PET-OMAD-S (machine-learned potential) predicts that ordered ZnS0.5Te0.25Se0.25 (I-42m) has a G_Hill of 29.13 GPa, a VRH Young's modulus of 75.83 GPa, a C11 of 88.55 GPa, a C12 of 53.82 GPa, a C13 of 50.38 GPa and a C33 of 87.88 GPa.